Simulation summary

SnSb₂Se₂Te₂ (R-3m, #166), -0.8% isotropic strain within the (0001) plane | SCAN | mean density of states in a window of roughly ±0.2 eV centred on EF: 0.237 states/eV per atom
Ho₃Cr₆NiC₂ (Ama2, #40) | DFT-PBE | lattice parameter a: 14.51 Å | length of lattice vector b: 9.607 Å | c-axis length: 5.002 Å
Mo3ReS8 (Pmm2) | PBE+D3(BJ) | formation energy from the elements: -0.87 eV per atom
ordered Mg₀.₅Zn₀.₅Te (P3m1, #156), -1.2% isotropic strain within the (0001) plane | DFT-PBEsol | lattice parameter a: 4.342 Å | c-axis length: 22.08 Å | crystallographic density Dx: 4.765 g/cm^3 | average nearest-neighbor distance: 2.668 Å | shortest center-to-vertex distance in the Mg coordination polyhedron: 2.728 Å | first-shell Mg bond distance (max.): 2.791 Å
CoIn3 (P42/mnm) | DFT-PBEsol | formation energy from the elements: -0.08 eV per atom
CuInTe2 (C2/m), +1% biaxial strain in the (100) plane, other dimensions held | DFT-PBE | average nearest-neighbor distance: 2.852 Å | shortest center-to-vertex distance in the In coordination polyhedron: 3.083 Å | first-shell In bond distance (max.): 3.123 Å
ordered InP₀.₂₅Sb₀.₇₅ (Pmm2, #25), uniaxial strain ε = +2.4% along [001] | MACE-MPA-0 (machine-learned potential) | strain energy: 1.757 meV per atom | uniaxial stress (+ tensile, − compressive): 0.721 GPa
TiMoN₂ (P-3m1, #164) | DFT (r2SCAN) | formation energy from the elements: -1.15 eV per atom